CdHg2ZnTe4 [P-4m2], +1% biaxial strain in the (110) plane by r²SCAN => E(ε) − E(0) 0.912 meV atom⁻¹, direction-averaged in-plane stress σ_ip (positive for tension) 0.432 GPa
wurtzite cadmium(II) selenide, (11-20) biaxial strain, ε_∥ = -1.5%, ε_⊥ = 0 by bond-order (force field) => E(ε) − E(0) 5.000 meV atom⁻¹, direction-averaged in-plane stress σ_ip (positive for tension) -2.086 GPa
Li2H4O2BrI [Pmm2, #25], -0.5% uniaxial strain parallel to [001] by LDA => E(ε) − E(0) 0.041 meV atom⁻¹, uniaxial normal stress (compression negative) -0.204 GPa
CuAuSn [I4/mmm], +0.5% biaxial strain in the (001) plane by PET-OMAD-S (machine-learned potential) => E(ε) − E(0) 0.371 meV atom⁻¹, direction-averaged in-plane stress σ_ip (positive for tension) 0.636 GPa
HgGeS [P3m1, #156], +2.4% (0001) biaxial strain by BEEF-vdW => E(ε) − E(0) 4.555 meV atom⁻¹, direction-averaged in-plane stress σ_ip (positive for tension) 1.010 GPa
HgTe [F-43m], +2% uniaxial strain along [111], other dimensions held by r2SCAN+rVV10 => E(ε) − E(0) 2.950 meV atom⁻¹, uniaxial normal stress (compression negative) 1.355 GPa
LaPtSbO6 [P312, #149], -0.8% (0001) biaxial strain by MACE-MPA-0 (machine-learned potential) => E(ε) − E(0) 1.205 meV atom⁻¹, direction-averaged in-plane stress σ_ip (positive for tension) -1.698 GPa
ScZnAlO4 [R3m], +2.4% uniaxial strain along [0001] by rigid-ion Morse (force field) => E(ε) − E(0) 3.574 meV atom⁻¹, uniaxial normal stress (compression negative) 4.551 GPa
wurtzite ZnTe [P63mc], +1.5% uniaxial strain along [11-20] by GGA-PBEsol => E(ε) − E(0) 1.150 meV atom⁻¹, uniaxial normal stress (compression negative) 0.948 GPa
RbCdYBr5Cl [P1, #1], +2% uniaxial strain parallel to [001] by MACE-MPA-0 (machine-learned potential) => E(ε) − E(0) 0.426 meV atom⁻¹, uniaxial normal stress (compression negative) 0.177 GPa
Al2NP [Pmn21, #31], +1.5% (001) biaxial strain by r²SCAN => E(ε) − E(0) 6.128 meV atom⁻¹, direction-averaged in-plane stress σ_ip (positive for tension) 4.454 GPa
TiGeSi2O8 [Immm, #71], -1.6% (001) biaxial strain by optB88-vdW => E(ε) − E(0) 11.09 meV atom⁻¹, direction-averaged in-plane stress σ_ip (positive for tension) -12.56 GPa